Calculated properties

diamond cubic Si [Fd-3m], Te on Si's site next to interstitial O, charge +1, spin 1/2, about Cs symmetry, nucleus: Te with 4 Si at 2.58 to 2.68 Å, part of the defect, 2.68 Å from the atom with the most spin by HSE06 (remark: probably depends on the cell's size; the isotropic part lacks core polarization; in a test radical the isotropic part was over 25% off the all-electron value) → isotropic ¹²⁵Te hyperfine coupling a -3176 MHz, axial ¹²⁵Te hyperfine coupling b (A∥ = a + 2b) 20.1 MHz
zincblende GaAs [F-43m, #216], As_Ga–Te_As complex, charge 0, spin 1/2, about C3v symmetry, nucleus: Te with 3 Ga at 2.63 Å, part of the defect, 3.43 Å from the atom with the most spin by DD-PBE0 on HSE06 geometries (remark: the isotropic part lacks core polarization) → isotropic ¹²⁵Te hyperfine coupling a -44.0 MHz, axial ¹²⁵Te hyperfine coupling b (A∥ = a + 2b) -14.5 MHz